In2BAlN4 [I-4] was studied in r2SCAN, where its volume per atom equals 11.2 A^3/atom. cubic perovskite KTO (ε_biax = -1% in the (001) plane) was studied in r2SCAN, where its wavenumber of the lowest-lying optical phonon at the Brillouin zone centre (negative if imaginary) equals -89.41 1/cm.